Calculated properties

In-Ga-Zn oxide (amorphous, 1:4:1 metal atomic ratio), In atom (bonded to 5 O; 3.83 Å from the defect) at an O vacancy holding one H (charge -1; as H on metal; the missing O was bonded to 3 Ga; nearest metals Ga at 1.7 Å, Ga at 1.7 Å, Ga at 1.7 Å, Ga at 3.5 Å and Ga at 3.7 Å) | LAK on r²SCAN geometries (remark: such values missed their lab check, which had only other elements; a learned potential made the glass; metals trap two of the electrons, and in HSE06 such forms are almost never as stable as charge +1) | ¹¹⁵In NQCC (C_Q): 174 MHz
In-Ga-O in the amorphous phase (In:Ga at. ratio 2:1), In atom (bonded to 5 O; to 6 O without the defect; 2.18 Å from the defect) at an O vacancy with one H 2.8 Å away (charge -1; as H on metal; the missing O was bonded to 2 In and 2 Ga; the metals nearest to the vacant site are In at 1.8 Å, Ga at 1.9 Å, In at 2.2 Å, Ga at 2.5 Å and Ga at 3.6 Å) | LAK on r²SCAN geometries (remark: such values missed their lab check, which had only other elements; a learned potential made the glass; metals trap two of the electrons, and in HSE06 such forms are almost never as stable as charge +1; includes a lasting rearrangement of the glass; the sign means little, as η is near 1) | ¹¹⁵In NQCC (C_Q): -178 MHz
In-Zn-O in the amorphous phase (In:Zn at. ratio 5:1), In atom (bonded to 6 O at 2.11 to 2.38 Å), defect-free, quenched sample 7 | LAK on r²SCAN geometries (remark: such values missed their lab check, which had only other elements; a learned potential made the glass) | ¹¹⁵In NQCC (C_Q): -216 MHz
In-Ga-Zn oxide (amorphous, 3:1:1 metal atomic ratio), In atom (bonded to 5 O; 3.57 Å from the defect) at an O vacancy (charge 0; the missing O was bonded to 3 In; nearest metals In at 1.7 Å, In at 1.9 Å, In at 2.0 Å, In at 3.6 Å and Zn at 3.7 Å) | LAK on r²SCAN geometries (remark: such values missed their lab check, which had only other elements; a learned potential made the glass) | ¹¹⁵In NQCC (C_Q): -202 MHz
In-Zn-O in the amorphous phase (In:Zn at. ratio 2:1), In atom (bonded to 4 O at 2.00 to 2.14 Å), defect-free, quenched sample 7 | r²SCAN with semicore states (remark: such values missed their lab check, which had only other elements; a learned potential made the glass) | ¹¹⁵In NQCC (C_Q): -376 MHz
amorphous In-Ga-Zn oxide (In:Ga:Zn = 5:1:6), In atom (bonded to 5 O at 2.00 to 2.39 Å), defect-free, quenched sample 7 | LAK on r²SCAN geometries (remark: such values missed their lab check, which had only other elements; a learned potential made the glass; the sign means little, as η is near 1) | ¹¹⁵In NQCC (C_Q): -393 MHz
amorphous In-Ga-Zn oxide (In:Ga:Zn = 10:1:1), In atom (with a share of the trapped electrons; neighbours O at 2.09, 2.16, 2.33 and 2.50 Å; nearest metal In at 2.88 Å; 5.89 Å from the defect) at interstitial H (charge -1; as a hydroxyl; nearest metals In at 2.4 Å, In at 2.7 Å, In at 2.8 Å, Ga at 2.9 Å and In at 3.4 Å) | HSE06 on r²SCAN geometries (remark: such values missed their lab check, which had only other elements; a learned potential made the glass; the structure isn't a minimum in HSE06; it may ionize in a larger cell; metals trap two of the electrons, and in HSE06 such forms are almost never as stable as charge +1; includes a lasting rearrangement of the glass; the sign means little, as η is near 1) | ¹¹⁵In NQCC (C_Q): 341 MHz | asymmetry parameter of the nuclear quadrupole interaction: 0.94
In-Ga-Zn oxide (amorphous, 2:1:2 metal atomic ratio), In atom (neighbours O at 2.10, 2.10, 2.15, 2.27, 2.34 and 2.34 Å; nearest metal Zn at 2.89 Å; 3.76 Å from the defect) at interstitial H (charge +1; as a hydroxyl; nearest metals Zn at 2.5 Å, Ga at 2.5 Å, Zn at 2.5 Å, In at 2.7 Å and In at 2.7 Å) | r²SCAN (remark: such values missed their lab check, which had only other elements; a learned potential made the glass; includes a lasting rearrangement of the glass) | ¹¹⁵In NQCC (C_Q): -275 MHz | asymmetry parameter of the nuclear quadrupole interaction: 0.60
amorphous In-Ga-Zn oxide (In:Ga:Zn = 3:2:1), In atom (bonded to 6 O; 3.75 Å from the defect) at interstitial H (charge +1; as a hydroxyl; nearest metals Ga at 2.5 Å, In at 2.6 Å, In at 2.8 Å, In at 3.1 Å and In at 3.3 Å) | HSE06 on r²SCAN geometries (remark: such values missed their lab check, which had only other elements; a learned potential made the glass) | ¹¹⁵In NQCC (C_Q): -258 MHz
amorphous In-Ga-Zn oxide (In:Ga:Zn = 2:3:1), In atom (with a share of the trapped electrons; neighbours O at 2.05, 2.13 and 2.18 Å; nearest metal Ga at 2.58 Å; 2.48 Å from the defect) at an O vacancy holding one H (charge -1; as H on metal; the missing O was bonded to 3 In; nearest metals In at 1.8 Å, In at 2.3 Å, In at 2.5 Å, Zn at 2.9 Å and Ga at 3.0 Å) | HSE06 on r²SCAN geometries (remark: such values missed their lab check, which had only other elements; a learned potential made the glass; metals trap two of the electrons, and in HSE06 such forms are almost never as stable as charge +1) | ¹¹⁵In NQCC (C_Q): -377 MHz | asymmetry parameter of the nuclear quadrupole interaction: 0.47
InGaZnO4 in the amorphous state, In atom (bonded to 6 O and 1 H; to 6 O without the defect; 2.25 Å from the defect) at an O vacancy with one H 2.3 Å away (charge +1; as H on metal; the missing O was bonded to 1 In, 1 Ga and 2 Zn; the metals nearest to the vacant site are Ga at 2.0 Å, Zn at 2.2 Å, Zn at 2.4 Å, In at 3.0 Å and Ga at 3.1 Å) | HSE06 on r²SCAN geometries (remark: such values missed their lab check, which had only other elements; a learned potential made the glass) | ¹¹⁵In NQCC (C_Q): 155 MHz
In-Zn-O in the amorphous phase (In:Zn at. ratio 1:3), In atom (bonded to 6 O at 2.09 to 2.47 Å), defect-free, quenched sample 7 | r²SCAN with semicore states (remark: such values missed their lab check, which had only other elements; a learned potential made the glass; the sign means little, as η is near 1) | ¹¹⁵In NQCC (C_Q): 225 MHz
In-Ga-O in the amorphous phase (In:Ga at. ratio 3:1), In atom (bonded to 6 O; 3.92 Å from the defect) at an O vacancy holding one H (charge +1; as H on metal; the missing O was bonded to 3 In and 1 Ga; nearest metals In at 2.0 Å, In at 2.1 Å, Ga at 2.1 Å, In at 2.7 Å and Ga at 3.7 Å) | r²SCAN (remark: such values missed their lab check, which had only other elements; a learned potential made the glass; the sign means little, as η is near 1) | ¹¹⁵In NQCC (C_Q): -175 MHz | asymmetry parameter of the nuclear quadrupole interaction: 0.95
amorphous In-Ga-Zn oxide (In:Ga:Zn = 1:1:2), In atom (bonded to 6 O at 2.07 to 2.52 Å), defect-free, quenched sample 8 | r²SCAN with semicore states (remark: such values missed their lab check, which had only other elements; a learned potential made the glass) | ¹¹⁵In NQCC (C_Q): 378 MHz
In-Ga-O in the amorphous phase (In:Ga at. ratio 1:2), In atom (bonded to 6 O at 2.11 to 2.29 Å), defect-free, quenched sample 7 | LAK on r²SCAN geometries (remark: such values missed their lab check, which had only other elements; a learned potential made the glass) | ¹¹⁵In NQCC (C_Q): 106 MHz
In-Zn-O in the amorphous phase (In:Zn at. ratio 1:1), In atom (bonded to 6 O; 3.54 Å from the defect) at interstitial H (charge -1; as H on metal; nearest metals Zn at 1.7 Å, Zn at 1.8 Å, Zn at 2.8 Å, Zn at 3.1 Å and In at 3.5 Å) | LAK on r²SCAN geometries (remark: such values missed their lab check, which had only other elements; a learned potential made the glass; usually not the lowest form at this charge) | ¹¹⁵In NQCC (C_Q): -126 MHz
In-Ga-O in the amorphous phase (In:Ga at. ratio 1:5), In atom (bonded to 5 O; 3.42 Å from the defect) at interstitial H (charge -1; as H on metal; nearest metals Ga at 1.5 Å, Ga at 2.3 Å, Ga at 2.9 Å, Ga at 3.3 Å and In at 3.4 Å) | HSE06 on r²SCAN geometries (remark: such values missed their lab check, which had only other elements; a learned potential made the glass; usually not the lowest form at this charge) | ¹¹⁵In NQCC (C_Q): 274 MHz
In-Ga-Zn oxide (amorphous, 1:2:1 metal atomic ratio), In atom (bonded to 5 O at 2.11 to 2.34 Å), defect-free, quenched sample 6 | r²SCAN with semicore states (remark: such values missed their lab check, which had only other elements; a learned potential made the glass) | ¹¹⁵In NQCC (C_Q): 225 MHz
In-Ga-Zn oxide (amorphous, 4:1:1 metal atomic ratio), In atom (with a share of the trapped electrons; neighbours O at 2.08, 2.13, 2.27 and 2.44 Å; nearest metal In at 2.90 Å; 1.73 Å from the defect) at an O vacancy (charge 0; the missing O was bonded to 3 In; nearest metals In at 1.7 Å, In at 2.1 Å, In at 2.5 Å, In at 3.1 Å and In at 3.1 Å) | LAK on r²SCAN geometries (remark: such values missed their lab check, which had only other elements; a learned potential made the glass; it may ionize in a larger cell) | ¹¹⁵In NQCC (C_Q): 223 MHz | asymmetry parameter of the nuclear quadrupole interaction: 0.24
amorphous In-Ga-Zn oxide (In:Ga:Zn = 2:1:3), In atom (bonded to 5 O; to 6 O without the defect; 2.30 Å from the defect) at an O vacancy (charge 0; the missing O was bonded to 2 In and 2 Zn; nearest metals In at 1.6 Å, Zn at 1.8 Å, In at 2.3 Å, Zn at 2.5 Å and Zn at 3.4 Å) | r²SCAN (remark: such values missed their lab check, which had only other elements; a learned potential made the glass; the sign means little, as η is near 1) | ¹¹⁵In NQCC (C_Q): 174 MHz | asymmetry parameter of the nuclear quadrupole interaction: 0.94
In-Ga-O in the amorphous phase (In:Ga at. ratio 1:1), In atom (bonded to 5 O and 1 H; to 6 O without the defect; 2.09 Å from the defect) at an O vacancy with one H 3.3 Å away (charge -1; as H on metal; the missing O was bonded to 1 In and 2 Ga; the metals nearest to the vacant site are In at 1.5 Å, Ga at 1.7 Å, Ga at 2.7 Å, Ga at 3.5 Å and In at 3.7 Å) | LAK on r²SCAN geometries (remark: such values missed their lab check, which had only other elements; a learned potential made the glass; metals trap two of the electrons, and in HSE06 such forms are almost never as stable as charge +1) | ¹¹⁵In NQCC (C_Q): 213 MHz
In2O3 in the amorphous state, In atom (bonded to 6 O at 2.03 to 2.60 Å), defect-free, quenched sample 5 | LAK on r²SCAN geometries (remark: such values missed their lab check, which had only other elements; a learned potential made the glass) | ¹¹⁵In NQCC (C_Q): -344 MHz
In-Zn-O in the amorphous phase (In:Zn at. ratio 1:2), In atom (bonded to 6 O; 2.59 Å from the defect) at interstitial H (charge -1; as a hydroxyl; nearest metals In at 2.5 Å, In at 2.6 Å, In at 2.8 Å, In at 2.9 Å and In at 3.3 Å) | LAK on r²SCAN geometries (remark: such values missed their lab check, which had only other elements; a learned potential made the glass; metals trap two of the electrons, and in HSE06 such forms are almost never as stable as charge +1; includes a lasting rearrangement of the glass; the sign means little, as η is near 1) | ¹¹⁵In NQCC (C_Q): -158 MHz
amorphous In-Ga-Zn oxide (In:Ga:Zn = 1:3:2), In atom (bonded to 6 O at 2.05 to 2.48 Å), defect-free, quenched sample 8 | r²SCAN with semicore states (remark: such values missed their lab check, which had only other elements; a learned potential made the glass) | ¹¹⁵In NQCC (C_Q): 266 MHz
In-Ga-Zn oxide (amorphous, 5:1:3 metal atomic ratio), In atom (bonded to 5 O at 2.05 to 2.26 Å), defect-free, quenched sample 5 | r²SCAN with semicore states (remark: such values missed their lab check, which had only other elements; a learned potential made the glass) | ¹¹⁵In NQCC (C_Q): 130 MHz